Calculations on Pt7 Si8 Ta1 (space group #6) with DFT (PBEsol) yield a formation energy of -0.68 eV per atom.
Calculations on In2 S1 Se1 (space group #6) (Pm ordered phase, 50% dissimilar pairs) with PET-MAD-S 1.6+D3(BJ) (machine-learned potential) yield a formation energy of -0.71 eV per atom.